* Sc₂H₂ClBr₃ (P3m1), neutral H-site vacancy (site 2 of 2), 32-atom cell: rVV10 computed widest gap near the Fermi level 1.816 eV, computed gap between filled and empty levels 0.255 eV
* wurtzite AlN, Pd incorporated on the Al sublattice, 1 in 36: HSE12s computed widest gap near the Fermi level 2.424 eV, computed gap between filled and empty levels 2.174 eV, net spin moment of the cell 3 μB, largest spin moment on one atom 1.405 μB; vs measured: undoped AlN (P63mc): band gap 6.0 eV (direct)
* GaCuPdO₄ (Imma): B3PW91 computed widest gap near the Fermi level 1.140 eV, computed gap between filled and empty levels 1.140 eV
* chalcopyrite CdGeAs₂: HSE06 (remark: doubtful) computed widest gap near the Fermi level 0.431 eV, computed gap between filled and empty levels 0.431 eV; vs measured: band gap 0.54 eV (298 K)